Lu₁₇Al₁₅O₄₈ in R-3 | DFT (r2SCAN) | density 7.55 g/cc | formation energy with respect to competing phases 44 meV per atom | cohesive energy per atom 6.89 eV per atom